{"compound": "amorphous In-Zn oxide (In:Zn = 5:1)", "system": "In atom (neighbours O at 2.10, 2.15, 2.16, 2.26 and 2.50 Å; H at 2.10 Å; nearest metal Zn at 3.22 Å; 2.1 Å from the defect) at an O vacancy holding two H (charge +1; as two H on metals; the missing O was bonded to 4 In and 1 Zn; nearest metals Zn at 1.9 Å, In at 2.4 Å, In at 2.6 Å, In at 2.8 Å and In at 2.8 Å)", "method": "LAK on r2SCAN geometries", "remark": "a learned potential made the glass; the structure isn't a minimum in HSE06; the isotropic part lacks core polarization; this form is never the stable one in HSE06", "¹¹⁵In isotropic hyperfine coupling constant [MHz]": -134, "A_min(¹¹⁵In) (hyperfine principal value of smallest magnitude) [MHz]": -104, "principal hyperfine parameter A_ii of ¹¹⁵In (second largest in magnitude) [MHz]": -146, "strongest principal hyperfine coupling to the indium-115 nucleus [MHz]": -153}
{"compound": "amorphous InGaZnO_x (In/Ga/Zn molar ratio 4/1/1)", "system": "In atom (neighbours O at 2.05, 2.11, 2.14, 2.23 and 2.26 Å; nearest metal In at 3.14 Å; 2.35 Å from the defect) at an O vacancy (charge +1; the missing O was bonded to 4 In; nearest metals In at 2.2 Å, In at 2.2 Å, In at 2.3 Å, In at 2.7 Å and In at 3.8 Å)", "method": "r²SCAN", "remark": "not checked against measurements; a learned potential made the glass; it may ionize in a larger cell; this method's Ga and In couplings were 30 to 70% too small in two measured radicals; the isotropic part lacks core polarization; this form is never the stable one in HSE06", "¹¹⁵In isotropic hyperfine coupling constant [MHz]": 365, "A_min(¹¹⁵In) (hyperfine principal value of smallest magnitude) [MHz]": 354, "principal hyperfine parameter A_ii of ¹¹⁵In (second largest in magnitude) [MHz]": 355, "strongest principal hyperfine coupling to the indium-115 nucleus [MHz]": 387}